With PBEsol + non-self-consistent spin-orbit coupling on rescaled r²SCAN geometries, we obtain for a freestanding (010) thin film (t = 0.72 nm) of platinum silicide (PtSi) in Pnma, No. 62 (4-atomic-layer film with current flowing along [001] at 300 K) (remark: not checked against measurements) a ballistic conductance per width (Fermi level shifted by -0.2 eV) of 2.91 G₀/nm, a ballistic conductance per width (Fermi level shifted by -0.1 eV) of 3.21 G₀/nm, a ballistic conductance per width (Fermi level shifted by +0.1 eV) of 3.19 G₀/nm and a ballistic conductance per width (Fermi level shifted by +0.2 eV) of 3.09 G₀/nm.
With PBEsol + non-self-consistent spin-orbit coupling on rescaled r²SCAN geometries, we obtain for a freestanding (100) thin film (t = 1.02 nm) of ruthenium monosilicide (RuSi) in Pm3̄m, No. 221 (7 atomic layers, Si-terminated on both sides, T = 300 K, transport along [010]) (remark: not checked against measurements; functionals differ widely on its moments) a ballistic conductance per width of 11.3 G₀/nm, a ballistic conductance per cross-sectional area of 0.859 ×10¹⁵ S/m², a ratio to the bulk's ballistic conductance per area of 1.96 and a ratio to the bulk's conductivity (at the same constant relaxation time) of 0.885.
With r²SCAN, we obtain for a freestanding (111) thin film (t = 0.62 nm) of nickel disilicide (NiSi₂) in Fm3̄m, No. 225 (6 atomic planes, both sides ending in Si 0.78 Å above the adjacent Ni plane as cut, ordered Cl overlayer adsorbed on the upper side at 8 atoms nm⁻², current in the [12̄1] direction at 300 K) (remark: not checked against measurements) a ballistic conductance per width of 5.56 G₀/nm, a ballistic conductance per cross-sectional area of 0.694 ×10¹⁵ S/m², a ratio to the bulk's ballistic conductance per area of 1.21 and a ratio to the bulk's conductivity (at the same constant relaxation time) of 1.16.
Calculations on a freestanding (100) thin film (t = 1.07 nm) of copper (Cu) in Fm3̄m, No. 225 (thickness: 6 atomic layers, top-side adsorbate: ordered H at 7.8 atoms/nm², temperature: 300 K, transport direction: [011]) with RPBE on rescaled r²SCAN geometries (remark: not checked against measurements) yield a ballistic conductance per width of 9.81 G₀/nm, a ballistic conductance per cross-sectional area of 0.690 ×10¹⁵ S/m², a ratio to the bulk's ballistic conductance per area of 0.617, a ratio to the bulk's conductivity (at the same constant relaxation time) of 0.443 and a ratio to the clean film's ballistic conductance (along the same crystal direction) of 0.629.
Calculations on a freestanding (112̄0) thin film (t = 0.44 nm) of tantalum mononitride (TaN) in P6̄m2, No. 187 (3-atomic-layer film with current flowing along [11̄00] at 300 K) with r²SCAN (remark: not checked against measurements; magnetic here, unlike the bulk, perhaps spuriously) yield a ballistic conductance per width (Fermi level shifted by -0.2 eV) of 2.83 G₀/nm, a ballistic conductance per width (Fermi level shifted by -0.1 eV) of 2.96 G₀/nm, a ballistic conductance per width (Fermi level shifted by +0.1 eV) of 2.91 G₀/nm and a ballistic conductance per width (Fermi level shifted by +0.2 eV) of 3.48 G₀/nm.
Calculations on a free-standing 0.62 nm thick (010) film of TiSi2 in Fddd (with a the shortest axis and c the longest, 9 atomic layers, both faces Si-terminated and cut 0.72 Å above the next Ti layer, 300 K, current along [100]) with r²SCAN (remark: not checked against measurements) yield a ballistic conductance per width (Fermi level shifted by -0.2 eV) of 3.25 G₀/nm, a ballistic conductance per width (Fermi level shifted by -0.1 eV) of 3.48 G₀/nm, a ballistic conductance per width (Fermi level shifted by +0.1 eV) of 4.38 G₀/nm and a ballistic conductance per width (Fermi level shifted by +0.2 eV) of 3.81 G₀/nm.
Calculations on a freestanding (111) thin film (t = 0.68 nm) of platinum (Pt) in Fm3̄m, No. 225 (3-atomic-layer film with current flowing along [12̄1] at 300 K) with RPBE on rescaled PBEsol geometries (remark: not checked against measurements) yield a ballistic conductance per width of 15.2 G₀/nm, a ballistic conductance per cross-sectional area of 1.70 ×10¹⁵ S/m², a ratio to the bulk's ballistic conductance per area of 0.833 and a ratio to the bulk's conductivity (at the same constant relaxation time) of 0.701.
With RPBE on rescaled r²SCAN geometries, we obtain for a freestanding (110) thin film (t = 0.94 nm) of niobium metal (Nb) in Im3̄m, No. 229 (4-atomic-layer film with current flowing along [11̄1̄] at 300 K) (remark: not checked against measurements) a ballistic conductance per width (Fermi level shifted by -0.2 eV) of 18.8 G₀/nm, a ballistic conductance per width (Fermi level shifted by -0.1 eV) of 17.8 G₀/nm, a ballistic conductance per width (Fermi level shifted by +0.1 eV) of 15.0 G₀/nm and a ballistic conductance per width (Fermi level shifted by +0.2 eV) of 14.2 G₀/nm.
Calculations on a freestanding (100) thin film (t = 0.77 nm) of iridium (Ir) in Fm3̄m, No. 225 (4-atomic-layer film with current flowing along [011] at 300 K) with PBEsol on rescaled r²SCAN geometries (remark: not checked against measurements) yield a ballistic conductance per width of 22.2 G₀/nm, a ballistic conductance per cross-sectional area of 2.24 ×10¹⁵ S/m², a ratio to the bulk's ballistic conductance per area of 1.10 and a ratio to the bulk's conductivity (at the same constant relaxation time) of 0.760.
Calculations on a freestanding (111) thin film (t = 0.91 nm) of molybdenum (Mo) in Im3̄m, No. 229 (10-atomic-layer film with current flowing along [12̄1] at 300 K) with PBEsol + non-self-consistent spin-orbit coupling on rescaled r²SCAN geometries (remark: not checked against measurements) yield a ballistic conductance per width (Fermi level shifted by -0.2 eV) of 8.18 G₀/nm, a ballistic conductance per width (Fermi level shifted by -0.1 eV) of 7.35 G₀/nm, a ballistic conductance per width (Fermi level shifted by +0.1 eV) of 6.74 G₀/nm and a ballistic conductance per width (Fermi level shifted by +0.2 eV) of 5.70 G₀/nm.
With PBEsol on rescaled r²SCAN geometries, we obtain for a free-standing 3.98 nm thick (0001) film of MoP in P-6m2 (25 atomic layers, both faces Mo-terminated, 300 K, current along [11-20]) (remark: not checked against measurements) a ballistic conductance per width of 31.0 G₀/nm, a ballistic conductance per cross-sectional area of 0.609 ×10¹⁵ S/m², a ratio to the bulk's ballistic conductance per area of 0.969 and a ratio to the bulk's conductivity (at the same constant relaxation time) of 0.740.
Calculations on a freestanding (0001) thin film (t = 0.99 nm) of cobalt (Co) in P6₃/mmc, No. 194 (5-atomic-layer film with current flowing along [11̄00] at 300 K) with GGA-PBEsol (remark: not checked against measurements; a lower magnetic state may have been missed) yield a ballistic conductance per width (Fermi level shifted by -0.2 eV) of 15.6 G₀/nm, a ballistic conductance per width (Fermi level shifted by -0.1 eV) of 16.3 G₀/nm, a ballistic conductance per width (Fermi level shifted by +0.1 eV) of 15.2 G₀/nm and a ballistic conductance per width (Fermi level shifted by +0.2 eV) of 15.5 G₀/nm.
Calculations on a freestanding (100) thin film (t = 0.5 nm) of tantalum metal (Ta) in Im3̄m, No. 229 (3-atomic-layer film with current flowing along [011] at 300 K) with PBEsol + non-self-consistent spin-orbit coupling on rescaled r²SCAN geometries (remark: not checked against measurements) yield a ballistic conductance per width of 6.46 G₀/nm, a ballistic conductance per cross-sectional area of 1.02 ×10¹⁵ S/m², a ratio to the bulk's ballistic conductance per area of 0.563 and a ratio to the bulk's conductivity (at the same constant relaxation time) of 0.426.
With RPBE on rescaled r²SCAN geometries, we obtain for a freestanding (111) thin film (t = 3.99 nm) of cobalt disilicide (CoSi₂) in Fm3̄m, No. 225 (slab of 39 atomic planes cleaved to leave Si 0.77 Å above the underlying Co plane on each face, conduction along [101̄] at 300 K) (remark: not checked against measurements) a ballistic conductance per width (Fermi level shifted by -0.2 eV) of 41.4 G₀/nm, a ballistic conductance per width (Fermi level shifted by -0.1 eV) of 39.2 G₀/nm, a ballistic conductance per width (Fermi level shifted by +0.1 eV) of 36.2 G₀/nm and a ballistic conductance per width (Fermi level shifted by +0.2 eV) of 33.5 G₀/nm.
Calculations on a freestanding (100) thin film (t = 0.8 nm) of copper dialuminide (CuAl₂) in I4/mcm, No. 140 (atomic layers: 8, termination: Al on both faces, as-cut spacing to next Al layer: 1.09 Å, adsorbate: ordered F on top face, coverage: 3.5 atoms/nm², temperature: 300 K, transport direction: [001]) with PBEsol on rescaled r²SCAN geometries (remark: not checked against measurements) yield a ballistic conductance per width (Fermi level shifted by -0.2 eV) of 7.92 G₀/nm, a ballistic conductance per width (Fermi level shifted by -0.1 eV) of 8.06 G₀/nm, a ballistic conductance per width (Fermi level shifted by +0.1 eV) of 7.36 G₀/nm and a ballistic conductance per width (Fermi level shifted by +0.2 eV) of 7.63 G₀/nm.
With PBEsol on rescaled r²SCAN geometries, we obtain for a freestanding (001) thin film (t = 0.59 nm) of niobium arsenide (NbAs) in I4₁md, No. 109 (4 atomic planes, different top and bottom terminations (top: Nb), ordered array of 8.3 O adatoms per nm² on the upper surface, at 300 K, current flow in the poorer-conducting in-plane ⟨100⟩ direction) (remark: not checked against measurements) a ballistic conductance per width (Fermi level shifted by -0.2 eV) of 3.43 G₀/nm, a ballistic conductance per width (Fermi level shifted by -0.1 eV) of 2.96 G₀/nm, a ballistic conductance per width (Fermi level shifted by +0.1 eV) of 3.19 G₀/nm and a ballistic conductance per width (Fermi level shifted by +0.2 eV) of 3.36 G₀/nm.